First-principles data

HSE06 run on CoAlO3 (space group #148) finished: average volume per atom = 8.5 Å³/atom
HSE06 run on Bi2PtO4 (space group #64) finished: calculated band-gap energy = 0.72 eV
r2SCAN run on NbMn2Co4Sb4 (space group #123) finished: average surface energy γ_avg of the Wulff particle = 0.65 J m-2, proportion of the equilibrium particle surface occupied by the dominant facet type = 60 %, particle flatness (Wulff model) = 1, elongation of the equilibrium morphology = 1.68, equilibrium crystal shape (ECS) sphericity Ψ = 0.86, nanoparticle formation energy (size 5 nm) = 0.087 eV per atom
HSE06 with spin-orbit coupling where it matters, over all directions run on SrSO4 (space group I41/a) finished: CBM effective mass = 0.46 m₀
HSEsol run on NaMgZnBeScSe5 (space group #6) finished: calculated smallest direct gap = 1.88 eV, ρ = 4.46 g cm⁻³, decomposition energy ΔEd (compound minus competing phases) = 53 meV per atom
r2SCAN run on Sr9Lu3ScGa2O18 (space group #165), (10-10)-oriented surface finished: γ_surf = 1.28 J m-2
r2SCAN run on SnGeF6 (space group #148), without spin polarization finished: calculated smallest direct gap = 4.12 eV
HSE06 run on Tb2SiO5 (space group #14) finished: ρ = 7.01 g cm⁻³, decomposition energy ΔEd (compound minus competing phases) = 17 meV per atom
r2SCAN run on Hf3PbB5 (space group #187) finished: formation energy per atom = -0.89 eV per atom
r2SCAN+rVV10 run on Sr4LaAsSe4 (space group I4/m) finished: average volume per atom = 30.2 Å³/atom
r2SCAN+rVV10, averaged at 300 K run on Zn2TiO4 (dizinc titanate) (space group #148) finished: mean hole effective mass mh* = 4.11 m₀
r2SCAN run on Pt2Zn (space group Pnma), (210) surface finished: vacuum work function = 5.19 eV
r2SCAN+rVV10 run on Cu3P4S3I3 (space group Pnma) finished: net spin moment = 0.00 Bohr magnetons per atom
LDA run on RbSc2Hf5N8 (space group #166) finished: proportion of the equilibrium particle surface occupied by the dominant facet type = 65 %, elongation of the equilibrium morphology = 1, equilibrium crystal shape (ECS) sphericity Ψ = 0.66
HSE06 run on NaNiVO4 (space group #74) finished: calculated band-gap energy = 4.34 eV
r2SCAN+rVV10 run on CsCuTiSeS2 (space group #63) finished: ρ = 4.63 g cm⁻³, decomposition energy ΔEd (compound minus competing phases) = 39 meV per atom, cohesive energy per atom = 4.36 eV per atom, density of states at the Fermi energy = 0.12 per eV per atom